Computed values

HSE06 run on Ag2Ga2Se3S (C2) finished: V/N = 24.2 Å3/atom
r2SCAN run on BaO3(201) slab (P-421m), another cut of the same face (remark: may be polar) finished: E_surf = 0.68 J/m²
HSE06 run on cristobalite-type BPO4 (I-4) finished: theoretical E_g^dir = 9.90 eV
HSE06 run on Co2FeO4 (iron cobaltite) (Imma) finished: theoretical band gap E_g = 2.18 eV